Simulation summary

hydrogenated amorphous silicon (a-Si:H) containing 10% hydrogen (H₁₂Si₁₀₈ supercell), reaction Si-H + HBr → Si-Br + H2 of one molecule with one Si-H bond, cleaving one typical 1.5 Å bond, attacked Si center with r_Si–H = 1.50 Å and r_Si–Si = 2.33/2.35/2.48 Å, leaving H coordinated by 1 Si | rev-vdW-DF2 on r2SCAN+rVV10 geometries (remark: not checked against measurements; a learned potential made the glass; some cells of the glass have a lower form) | energy of the unreacted molecule adjacent to the bond vs. the isolated molecule and guest-free glass 1.05 eV
amorphous hydrogenated silicon carbide (a-SiC:H) containing 42 at.% hydrogen (Si₄₀C₄₄H₆₀ model), reaction Si-C + HBr → Si-Br + H-C of one molecule with one Si-C bond, one 1.88 Å target bond screened for a low TS, attacked Si coordinated by 3 C and 1 Si, leaving C coordinated by 2 H and 2 Si at 111°, 111° and 112° to the bond | r2SCAN on r2SCAN+rVV10 geometries (remark: not checked against measurements; the glass is a bond-switching model) | energy of the unreacted molecule adjacent to the bond vs. the isolated molecule and guest-free glass 0.04 eV
SrTiO₃ in the amorphous state, reaction Sr-O + NH3 → Sr-NH2 + H-O of one molecule with one Sr-O bond, one 2.61 Å bond taken as a low-product site, its attacked Sr bound to 8 O and its leaving O bound to 1 Ti and 3 Sr at 87°, 104° and 159° to the bond | r2SCAN+rVV10 (remark: not checked against measurements; a learned potential made the glass; other bonds change too; the search is unsure in glasses with a metal) | energy of the unreacted molecule adjacent to the bond vs. the isolated molecule and guest-free glass 0.17 eV
amorphous SiO₂ (low density), reaction Si-O + NH3 → Si-NH2 + H-O of one molecule with one Si-O bond, for one 1.63 Å Si–O bond chosen for its low-energy transition state, attacked Si coordinated by 4 O, leaving O by 2 Si, Si–O–Si angle 125° | r2SCAN on r2SCAN+rVV10 geometries (remark: not checked against measurements; the glass is a bond-switching model) | energy of the unreacted molecule adjacent to the bond vs. the isolated molecule and guest-free glass -0.65 eV
fluorinated silica glass (SiOF) at 7 at.% F (simulated as Si₃₆F₈O₆₈), reaction Si-F + H2S → Si-SH + HF of one molecule with one Si-F bond, for one reaction site picked to give a low-energy transition state, where F bonded to 1 Si is displaced from Si bonded to 1 F and 3 O, breaking a 1.58 Å bond | PBE0-D3(BJ) on r2SCAN+rVV10 geometries (remark: not checked against measurements; the glass is a bond-switching model) | energy of the unreacted molecule adjacent to the bond vs. the isolated molecule and guest-free glass -0.51 eV
borophosphosilicate glass (Si₂₈B₆P₄O₇₅, B:P:Si = 3:2:14), reaction B-O + H2S → B-SH + H-O of one molecule with one B-O bond, one representative bond, r = 1.36 Å, attacked atom B (neighbors O ×3), leaving atom O (neighbors B ×1, Si ×1, bond angle 137°) | PBE0-D3(BJ) on r2SCAN+rVV10 geometries (remark: not checked against measurements; the glass is a bond-switching model) | energy of the unreacted molecule adjacent to the bond vs. the isolated molecule and guest-free glass 0.05 eV